{"compound": "interstitial H near the Al2O3/Si(001) interface", "system": "0.2 Å into the amorphous Al2O3 from interface 1, the upper (001) face of Si against Al2O3, bonded to 1 O at charge +1, bonded to 1 Si at charge -1", "method": "HISS", "remark": "one site in one model; includes a wider rearrangement of the stack; not converged with the cell's size; its depth differs with its charge; the same calculation in HSE06 missed its lab check", "ε(+1/-1) − E_VBM, Si [eV]": 0.96}